First-principles data

r²SCAN+rVV10 gives glassy Al0.74Si0.18B0.08O0.9N0.46 (remark: a learned potential made the glass) a harmonic vibrational heat capacity per unit mass at 500 K of 1.02 J/(g K) and a harmonic vibrational heat capacity per unit mass at 600 K of 1.08 J/(g K).

r²SCAN+rVV10 predicts that glassy Ta2O5-TiO2-Nb2O5 (38.5 mol% Ta2O5 and 15.4 mol% Nb2O5, balance TiO2) (remark: a learned potential made the glass) has a harmonic vibrational heat capacity per unit mass at 500 K of 0.456 J/(g K) and a harmonic vibrational heat capacity per unit mass at 600 K of 0.473 J/(g K).

r²SCAN predicts that melt-quenched amorphous Co88P12 (remark: a learned potential made the glass; some cells are partly ordered) has a harmonic vibrational heat capacity per unit mass at 500 K of 0.434 J/(g K) and a harmonic vibrational heat capacity per unit mass at 600 K of 0.438 J/(g K).

r²SCAN+rVV10 predicts that glassy ZrO2-Ta2O5-Nb2O5 (19 mol% Ta2O5 and 7.6 mol% Nb2O5, balance ZrO2) (remark: a learned potential made the glass) has a harmonic vibrational heat capacity per unit mass at 500 K of 0.462 J/(g K) and a harmonic vibrational heat capacity per unit mass at 600 K of 0.478 J/(g K).